Calculated properties

Si₄C₃Ge (Amm2), neutral Si vacancy defect (Vac_Si) (next to 3 C), 32-atom cell, chemical potentials of the pure elements
functional: DFT (PBEsol)
remark: doubtful: it includes the strain energy of another functional's geometry
ΔEf: -0.48 eV

InBiPBr, S at the Br position (S_Br) in a sheet, 11.1% S-doped, at an in-plane biaxial strain of +2%
functional: WC
remark: doubtful
net μ_spin per cell: 0.036 μ_B
largest atomic spin magnetic moment: 0.012 μ_B